crystal & space group & functional & result \\
\hline
Cl8 Cr1 K5 & No. 65 & r2SCAN+U+rVV10 & effective density of valence states at 300 K 7.5e+20 per cm³; distance to the next valence band of its spin 0.01 eV; distance to the valence top of the other spin 0.06 eV \\
Sc2Hf2Zr5 & C2/m & DFT-r2SCAN & permittivity at 633 nm (ε1) -6.2; permittivity at 633 nm (ε2) 16 \\
LaAuS & R-3m & r2SCAN+rVV10 & states at the Fermi level per eV per atom of its element (La 5d) 0.40; states at the Fermi level per eV per atom of its element (La 4f) 0.062; states at the Fermi level per eV per atom of its element (Au 5d) 0.039; states at the Fermi level per eV per atom of its element (S 3p) 0.051 \\
F19 Fe10 O1 & No. 1 & r2SCAN+U & site moments (O) 0.23 μB \\